Simulation summary

DFT-r2SCAN predicts that Rb<sub>4</sub>Ac<sub>3</sub>InO<sub>8</sub> in R-3m has an effective mass of electrons of 0.35 m_e.
r2SCAN+U gives Mg<sub>3</sub>Mn<sub>2</sub>O<sub>8</sub> in Cmce an effective mass of electrons of 3.50 m_e.